{"compound": "Cd3SSeTe", "space_group": "Cm", "method": "DFT (LDA)", "remark": "doubtful: it includes the strain energy of another functional's geometry", "E_form [eV atom⁻¹]": -0.48}
{"compound": "MgLuLi2", "space_group": "Fm-3m", "method": "WC", "remark": "doubtful: it includes the strain energy of another functional's geometry", "E_form [eV atom⁻¹]": 0.13}